According to B3LYP-D4/C-PCM, the second transition state of water-phase Si-C scission in the low-k organosilicate model Si(OH)F2-CH3 by NH2O⁻ (3 further explicit waters, etchant at 1 mol/L, associative path; at this point: Si-C breaks and H transfer) has a Si–C_LG distance (LG: leaving group) of 2.315 angstrom and an imaginary frequency magnitude of 1168 cm-1.
According to TASK, an O vacancy near the o-HfO2(100)/a-SiO2 interface (5.7 Å into the orthorhombic HfO2 from interface 2, at a site bonded to 3 Hf) (remark: one site in one model; the same calculation in HSE06 missed its lab check) has a Hubbard U of the defect level, U_eff, with q = 0 as the middle charge state of 1.25 eV and a Hubbard U of the defect level, U_eff, with q = -1 as the middle charge state of -0.13 eV.
At the PBEsol on HSE06 geometries level, the calcium–lithium complex (Ca_Ga–Li_i) in GaN (charge +1, spin 1/2, about Cs symmetry, nucleus: Ga with 4 N at 1.91 to 2.00 Å, 2.0 Å from the atom with the most spin) (remark: the isotropic part lacks core polarization) shows an isotropic hf interaction constant a of ⁶⁹Ga of -48.2 MHz and an axial hyperfine coupling constant b of ⁶⁹Ga (with A∥ = a + 2b) of -2.28 MHz.
According to HISS, interstitial O near the interface of amorphous SiO2 on amorphous InGaZnO4 (1.2 Å into the amorphous InGaZnO4 from interface 1, bonded to 1 In + 1 O at charge +2, bonded to 2 Ga + 1 In at charge -2, Fermi level at the VBM of amorphous InGaZnO4, against O2 molecules) (remark: one site in one model; the defect moves or rebonds away from this site; not checked against measurements) has a formation energy for a defect charge of 0 of 1.19 eV.
According to r²SCAN, F trapped at a vacancy of O in RuO2 (space group P42/mnm) (F next to 3 Ru and 1 O) (remark: run without spin, though r2SCAN would give the crystal moments) has a minimum F-Ru distance of 2.06 angstrom, a minimum F-O distance of 2.51 angstrom and an off-center displacement of F from the vacancy at the nearest ideal O site of 0.03 angstrom.
At the HSE06 ΔSCF on r2SCAN+rVV10 geometries level, a Si atom (bonded to H and 3 N, and to N of the surface) of intact adsorbed SiH(NMe2)3 on clean β-Si3N4(0001) surface (coverage 0.67 per nm²) (remark: its lab check passed, but had no case like this; the surface is metastable, as it has a lower form; at best metastable, as a reacted form is lower) shows a binding energy Eb of the silicon 2p3/2 level with respect to the vacuum level of the surface without adsorbates (calibrated to one measured line) of 108.20 eV and a XPS chemical shift of Si 2p3/2 from the substrate component of 1.39 eV.
At the HSE level, the titanium–oxygen complex (Ti_In–O_i) in cubic In2O3 (charge +2, spin 1/2, on the In site with 6 O at a mean 2.19 Å, about C1 symmetry, nucleus: O with 1 Ti at 1.92 Å and 3 In at 2.23 to 2.36 Å, 2.46 Å from the atom with the most spin) shows a smallest-magnitude principal value of the ¹⁷O hyperfine tensor of 4.82 MHz, a ¹⁷O A-tensor eigenvalue of intermediate magnitude of 5.95 MHz, a ¹⁷O HFC principal value Aii (greatest in magnitude) of -11.0 MHz and a core spin-polarisation contribution to A_iso(¹⁷O) of 4.64 MHz.
At the ωB97M-V on a saddle from the learned potential OrbMol-v2 level, the gas-phase reaction of IrCl3 with Si2H6 giving the oxidative-addition product Ir(SiH3)2Cl3 (remark: not checked against measurements; DFT didn't confirm this saddle; strong spin-orbit coupling is left out) shows an electronic energy of the singlet transition state relative to the separated reactants of -101.8 kJ/mol.
At the GGA-PBEsol level, Mg at the Ru(0001)/N-terminated wurtzite AlN(000-1) coincidence interface (one solute atom per 0.76 nm², matched at 4:3 surface cells, rotated by 30°, AlN strained by 0.5% and 0.5%) (remark: the same calculation in r2SCAN missed its lab check; an idealized interface, with no sites tried inside the AlN) shows a ΔW_sep per solute atom (Rice-Wang), solute on the Ru fracture surface, negative for embrittlement of -0.06 eV.
According to r2SCAN with semicore states, an O atom (bonded to 2 In and 1 Ga at 1.83 to 2.17 Å) in amorphous In-Ga oxide (In:Ga = 3:1) (defect-free, quenched sample 6) (remark: such values missed their lab check; a learned potential made the glass) has a C_Q (e²qQ/h) of ¹⁷O of 4.98 MHz.
At the r²SCAN level, an O atom (bonded to 2 Ga and 2 Zn; 3.40 Å from the defect) at an O vacancy with one H 2.3 Å away (charge -1; as H on metal; the missing O was bonded to 2 Ga and 1 Zn; the metals nearest to the vacant site are Zn at 1.2 Å, Ga at 1.7 Å, Ga at 2.5 Å, Ga at 3.0 Å and Ga at 3.1 Å) in a-GaZnO (Ga:Zn = 2:1) (remark: such values missed their lab check; a learned potential made the glass; metals trap two of the electrons) shows a C_Q (e²qQ/h) of ¹⁷O of -2.93 MHz and an asymmetry parameter of the nuclear quadrupole interaction of 0.25.
According to HSE06 on r2SCAN geometries, an O atom (bonded to 3 In and 1 Zn; 3.38 Å from the defect) at an O vacancy (charge +2; the missing O was bonded to 3 In; nearest metals In at 2.0 Å, In at 2.0 Å, In at 2.2 Å, In at 3.4 Å and In at 3.4 Å) in a-InZnO (In:Zn = 2:1) (remark: such values missed their lab check; a learned potential made the glass) has a C_Q (e²qQ/h) of ¹⁷O of 5.18 MHz.
At the r²SCAN level, a Zn atom (bonded to 4 O; 2.50 Å from the defect) at an O vacancy holding two H (charge 0; as two H on metals; the missing O was bonded to 2 Ga and 1 Zn; nearest metals Ga at 1.8 Å, Zn at 2.0 Å, Zn at 3.0 Å, Zn at 3.1 Å and Ga at 3.2 Å) in a-GaZnO (Ga:Zn = 1:1) (remark: not checked against measurements; a learned potential made the glass; includes a lasting rearrangement of the glass; with the core hole its sign may differ) shows an initial-state Zn 1s core-level shift (CLS) from the mean Zn binding energy in the defect-free film of 0.40 eV and a Zn 1s binding energy shift without final-state effects, relative to the same atom in the absence of the defect of 0.34 eV.
At the r2SCAN+rVV10 level, a shorted FeCAP made of (111)-oriented Pca21 HfO2 and Ru(0001) electrodes (6 cation planes thick, hcp Ru strained to fit the film, abrupt single-domain model, polarization counted from cubic fluorite, with 1/2 O removed and 1/2 N added for each outermost cation at its top interface, polarized away from the top interface, planes counted from the interface that the polarization points away from) (remark: not checked against measurements) shows a layer-resolved density of states at EF for cation layer 1 of 0.083 per eV per cation, a layer-resolved density of states at EF for cation layer 2 of 0.0041 per eV per cation, a layer-resolved density of states at EF for cation layer 3 of 0.00025 per eV per cation, a layer-resolved density of states at EF for cation layer 4 of 0.00033 per eV per cation, a layer-resolved density of states at EF for cation layer 5 of 0.0058 per eV per cation and a layer-resolved density of states at EF for cation layer 6 of 0.13 per eV per cation.
At the optB88-vdW//rev-vdW-DF2 level, the Langmuir–Hinshelwood step Al(N(CH3)2)3* + NiCl2* → Al(N(CH3)2)3Cl* + NiCl* on the Al-terminated Ni2Al3(10-11) slab (remark: this method puts whole depositions too far uphill) shows an energy of reaction with all species adsorbed separately of 0.12 eV.
According to r²SCAN, Cl_O in amorphous In-Ga-Zn-O (In:Ga:Zn = 5:1:3) (charge +1, as a chloride ion, with Cl bonded to In at 2.44 Å, Zn at 2.47 Å, In at 2.81 Å) (remark: a learned potential made the glass) has a largest harmonic vibrational wavenumber with only the defect atoms free to move of 278 cm-1 and a Bader charge q_Bader of that Cl of -0.62 e.
According to rev-vdW-DF2//r2SCAN+rVV10, the ligand transfer F* + SnCl2 → Cl* + SnFCl, which hands Cl to a top Li atom (originally bonded to 5 F) on LiF surface with (100) orientation (1.18 nm² cell) (remark: not checked against measurements) has an adsorption energy of the unreacted molecule (negative = exothermic) of -0.82 eV and an overall reaction energy for the lowest-energy surface structure found, separated reactants to separated products of 0.60 eV.
According to r2SCAN+rVV10//rev-vdW-DF2, AlCl3* on Rh(100) (remark: the same calculation in rev-vdW-DF2 missed its lab check on binding energies) has a ΔG_ads (harmonic approximation, 200 °C, 10 Pa) of -1.58 eV, a ΔG_ads (harmonic approximation, 300 °C, 10 Pa) of -1.33 eV and a ΔG_ads (harmonic approximation, 400 °C, 10 Pa) of -1.08 eV.
At the HSE level, a regular Si-Si bond with added H and OH near the interface of SiO2 on Si0.75Ge0.25(001) strained to Si (1.6 Å into the Si0.75Ge0.25 from interface 1) (remark: one site in one model; its depth differs with its charge) shows a M_tot (spin) for charge state 0 of 0.00 Bohr magnetons.
At the PBEsol ΔSCF on r2SCAN+rVV10 geometries level, a surface Hf atom (bonded to 6 O, and to O of the adsorbate; 1.2 Å below the adsorbate-free surface's top heavy atom) beside adsorbed atomic O on bare monoclinic HfO2(001) (coverage 0.95 per nm²) (remark: its lab check passed, but had no case like this; the surface is metastable, as it has a lower form; its calibration, in a metal, may not carry over; less sure for a transition metal in a compound) shows a binding energy Eb of the hafnium 4f7/2 level with respect to the vacuum level of the surface without adsorbates (calibrated to one measured line) of 21.74 eV.
At the r2SCAN+rVV10 on rescaled rev-vdW-DF2 geometries level, O out-diffusion at the Si-terminated tetragonal WSi2(112) surface (the most weakly bound atom of an adsorbed layer of 4.8 O atoms/nm² (4 per cell), with the others left on the surface, from its most stable site up to 2.15 Å deep to that on the surface) (remark: not checked against measurements; a lower route may have been missed; the saddle leads to a state with another adatom moved; not the effective barrier, as the route passes a lower minimum that would trap the atom) shows an energy of the saddle point relative to the starting site, without zero-point energy of 0.35 eV.
At the rev-vdW-DF2 level, the band of the antisymmetric Mo-F stretch of F bonded to Mo (mixed with the Mo-O stretch of OH bonded to Mo; the higher in wavenumber of 2 such; one mode per cell) at the reacting site after the step O-MoF5* + H2O → O-MoF4(OH)* + HF (earlier: MoF6 binds at O-H and loses F as HF) on hydroxylated α-Al2O3(0001), with 15.3 bridging OH per nm² (1.4 nm² cell) (remark: such values missed their lab check in r2SCAN+rVV10; the product may have lower forms; less sure, as it couples to atoms that were held) shows a harmonic vibrational frequency of 651 cm-1.
At the rev-vdW-DF2 level, splitting of chemisorbed CH3NH2 into adsorbed CH2NH2 and a hydrogen adatom on Si-terminated Mo5Si3(110) (remark: not checked against measurements) shows an energy of reaction with all species adsorbed separately of -0.19 eV.
At the CCSD(T)//ωB97X-D3(BJ) level, gaseous AlMe2(NC4H8) (name: dimethyl(pyrrolidino)aluminium) (remark: not checked against measurements) shows an adiabatic ionization potential of 7.56 eV.
According to binary-encounter-Bethe (BEB) theory on G0W0 levels//ωB97X-D3(BJ), gaseous Al(OH)3 (name: trihydroxoaluminium) (remark: not checked against measurements) has a kiz (Maxwellian, Te = 2 eV) of 9e-17 m³/s, a kiz (Maxwellian, Te = 3 eV) of 1e-15 m³/s, a kiz (Maxwellian, Te = 5 eV) of 8.2e-15 m³/s and a kiz (Maxwellian, Te = 10 eV) of 4.9e-14 m³/s.
At the optB86b-vdW on r2SCAN geometries level, a chromium dopant on a molybdenum site (Cr_Mo) in Mo3Al (space group Pm-3n) shows an atomic magnetic moment of chromium of 0 Bohr magnetons.
According to r2SCAN+rVV10, a ZrN(001)/Pca2_1-Hf0.5Zr0.5O2(001)/ZrN(001) capacitor under short-circuit boundary conditions (8 cation planes thick, ordered alloy, rock-salt ZrN strained to fit the film, abrupt single-domain model, polarization counted from cubic fluorite, polarized from bottom to top, with one O moved from the film's outermost layer into the electrode at the top interface, one per 53 Å², neutral cell, planes counted from the interface that the polarization points away from) (remark: not checked against measurements) has a defect-induced band shift in cation layer 7 with respect to the Fermi level of -0.03 eV and a defect-induced band shift in cation layer 8 with respect to the Fermi level of 0.44 eV.
At the HISS level, interstitial oxygen near the interface of amorphous Al2O3 on (-201) β-Ga2O3 (0.7 Å into the β-Ga2O3 from interface 1, bonded to 3 Ga at charge +1, bonded to 3 Ga at charge -2, Fermi level at the VBM of β-Ga2O3, against O2 molecules) (remark: one site in one model; the defect moves or rebonds away from this site; not checked against measurements) shows a formation energy for a defect charge of +1 of -0.13 eV and a formation energy for a defect charge of 0 of 1.70 eV.
According to r2SCAN with half a core hole, an O atom (neighbours Zn at 2.02 Å (which has 5 O), In at 2.18 Å (6 O), In at 2.25 Å (6 O), In at 2.25 Å (6 O)) in amorphous phase of In-Ga-Zn-O with 3:1:1 cation stoichiometry (defect-free, quenched sample 7, 1 eV broadening, energy scale calibrated to ZnO's measured peak) (remark: not checked against measurements; a learned potential made the glass) has an O K-edge XANES peak height (absolute cross section, peak 1 of 2) of 1.49 Mb and an O K-edge absorption cross section at the 2nd of 2 peaks of 1.00 Mb.
At the RPBE level, a single Zn adatom at a B step (with a triangular microfacet) of Pd(111) (remark: the same calculation in r2SCAN+rVV10 missed its lab check on metal adatoms; the slab's magnetism may be an artefact) shows an adsorption energy at the step foot, relative to the free atom (negative = bound) of -1.888 eV.
According to r2SCAN+rVV10, polar Pca2₁ HfO2 containing Y on 6.25% of cation sites together with compensating O-site vacancies on 1.56% of O sites ((111) film at +3% biaxial strain, one quasi-random Hf30Y2O63 cell, uniform polarization reversal through the tetragonal structure) (remark: the tetragonal structure is no minimum here, so the path may pass by others) has a volume per cation at the transition state of 34.31 Å³ and a theoretical electronic band gap (at the transition state) of 4.03 eV.
At the RPBE on r2SCAN geometries level, one impact of a neutral 75 eV Ar atom on dimerized Si(100) (2×1) with a single Cl chemisorbed on every dimer atom (incident along the normal, aimed at a point 0.1 Å from the highest atom, which is Cl, on a line that passes 0.10 Å from Cl 1.9 Å above the top and 0.67 Å from Si at the top, slab at 0 K) (remark: not checked against measurements; the slab is thin for this impact; not converged with the k-mesh; a longer run might end differently; one trajectory, not a mean) shows a ΔE from the pre-impact slab and free projectile to the relaxed slab and everything that left it, at rest of 16.06 eV.